dissociative step O2* → 2 O* on the Rh(111) slab precovered to 2.5 Me-amd nm⁻², 1.57 nm² cell, Me-amd: N,N'-dimethylacetamidinate
functional: harmonic transition-state theory on rev-vdW-DF2
remark: this method missed its lab check on clean surfaces' barriers; any barrier to entering the layer is left out
log10 of the reaction probability per collision from the gas (300 °C, if the layer doesn't block it): 0.0

Si3H8* → SiH3SiH2* + SiH3* over CoSi(100) terminated by Co and Si, CH2CHCH2 precoverage 3.4 nm⁻², supercell area of 1.17 nm²
functional: harmonic transition-state theory on r²SCAN+rVV10//rev-vdW-DF2
remark: the same calculation in rev-vdW-DF2 missed its lab check on clean surfaces' barriers; the barrier may be far too high, as the path may not begin at the reactant's lowest pose; the layer rearranges into a higher form than its reference, and a lower one may exist; a lower path, on which other bonds change too, may exist; the slab's lower magnetic state isn't used
log10 of the reaction probability per collision from the gas (300 °C, if the layer doesn't block it): -11.8

bond scission in CH3OH* to give CH3* and OH* on Mo(321) with a pre-existing C6H6 adlayer of density 1.2 nm⁻², supercell area of 1.67 nm²
functional: harmonic transition-state theory on RPBE//rev-vdW-DF2
remark: any barrier to entering the layer is left out
log10 of the reaction probability per collision from the gas (300 °C, if the layer doesn't block it): -5.6

chd* → cyclo[CH2CHCHCHCHCH]* + H* over ruthenium (0001) precovered with 2.0 CH2CHCHCH2 adsorbates per nm², 1.02 nm² cell, chd: 1,3-cyclohexadiene
functional: harmonic transition-state theory on optB88-vdW//rev-vdW-DF2
remark: the same calculation in rev-vdW-DF2 missed its lab check on clean surfaces' barriers; the barrier may be too high, as the path starts above the reactants' lowest state; any barrier to entering the layer is left out; may be too fast, as any rise to the separated fragments isn't counted
log10 of the reaction probability per collision from the gas (300 °C, if the layer doesn't block it): 0.0

CH3CH(CH3)OH* → CH3CH(CH3)O* + H* on Ir(111) precovered with 2.9 CH2CHCH2/nm², supercell area of 1.03 nm²
functional: harmonic transition-state theory on r²SCAN+rVV10//rev-vdW-DF2
remark: the same calculation in rev-vdW-DF2 missed its lab check on clean surfaces' barriers; any barrier to entering the layer is left out; may be too fast, as any rise to the separated fragments isn't counted
log10 of the reaction probability per collision from the gas (300 °C, if the layer doesn't block it): -1.8

TiI4* dissociation to TiI3* + I* on the (110) face of Al-terminated Al3Ti carrying 5.7 C2H5 per nm², supercell area of 1.4 nm²
functional: harmonic transition-state theory on RPBE//rev-vdW-DF2
remark: the saddle has no imaginary mode on a rigid slab; the program warned about an electronic state; the layer rearranges into a higher form than its reference, and a lower one may exist; may be too fast, as any rise to the separated fragments isn't counted
log10 of the reaction probability per collision from the gas (300 °C, if the layer doesn't block it): -25.1

the reaction Ni(tmeda)Cl2* → NiCl2* + tmeda* on Al/Ni-terminated NiAl(110) precovered with 6.1 Cl per nm², 1.64 nm² cell, tmeda: tetramethylethylenediamine
functional: harmonic transition-state theory on optB88-vdW//rev-vdW-DF2
remark: the same calculation in rev-vdW-DF2 missed its lab check on clean surfaces' barriers; the barrier may be too high, as the path starts above the reactants' lowest state; the search may have missed a lower arrangement of the layer; the path may rise further; any barrier to entering the layer is left out; only an estimate, as no saddle converged; may be too fast, as any rise to the separated fragments isn't counted
log10 of the reaction probability per collision from the gas (300 °C, if the layer doesn't block it): 0.0

the reaction Si3H8* → SiH3SiH2SiH2* + H* on Ru/Si-terminated CsCl-type RuSi(110) precovered with 2.1 tmm per nm², 0.97 nm² cell, tmm: trimethylenemethane
functional: harmonic transition-state theory on r²SCAN+rVV10//rev-vdW-DF2
remark: the same calculation in rev-vdW-DF2 missed its lab check on clean surfaces' barriers
log10 of the reaction probability per collision from the gas (300 °C, if the layer doesn't block it): 0.0